PBE+U predicts that Fe₂Li₃O₅ [#12] has a density of 3.88 g/cm³.